Calculated properties

ordered Cs0.5Rb0.5TlF2 (P2/m); r2SCAN shifted to the HSE06 gap; long-wavelength limit of the optical refractive index n_∞ 1.74; electronic contribution to the dielectric constant 3.03; n at 589 nm 1.78; zero-frequency electronic birefringence Δn(0) 0.018; birefringence at 589 nm 0.024; reciprocal dispersive power 28
SrMnCoAs2 (I-4m2); DFT-r2SCAN; bulk resistivity times mean free path along the axis where the product is largest 229 ×10⁻¹⁶ Ω m²